DFT results

When vanadium tin oxide (VSnO4) [Pnc2] is calculated with PBE, the net magnetic moment is 0.17 μB/atom.
We ran PBEsol on indium sulfide (In2S3) [Cc] and found that its density is 4.260 g/cm³, its mean distance to the nearest neighbour is 2.457 Å, its lattice constant a is 11.96 Å, its lattice constant b is 6.932 Å, its lattice constant c is 7.345 Å and its β of the conventional cell is 123.5 °. Measurements on In2S3 (β, I41/amd) find a density of 4.613 g/cm³ (single crystal).
We ran PET-OMat-S (machine-learned potential) on GaAlSb2 [P-4m2] and found that its volume is 30.1 Å³/atom.
When the Ba-Zr-Ni compound BaZrNi10 [P6/mmm] (+2% biaxial strain in the (0001) plane) is calculated with PBEsol, the density of states within about 0.4 eV of the Fermi level is 1.247 states/eV per atom, the spin polarisation near the Fermi level is -36.29 % and the largest spin moment on one atom is 0.383 μB.
We ran PBEsol on indium aluminum phosphide (In4AlP5) [R3m] and found that its lattice constant a is 4.098 Å, its lattice constant c is 50.22 Å, its density is 4.372 g/cm³ and its mean distance to the nearest neighbour is 2.486 Å.
We ran optB88-vdW on As4O3S3 [C2] (remark: doubtful: it includes the strain energy of another functional's geometry) and found that its formation energy is -0.73 eV/atom.
We ran rVV10 on SiSI2 [C2/m] (+3% uniaxial strain along [010]) and found that its calculated band gap is 0.00 eV.
When Cd4Mn2Se3Te3 [Pm] (-2.4% biaxial strain in the (001) plane) is calculated with RPBE, the net magnetic moment is 0.83 μB/atom.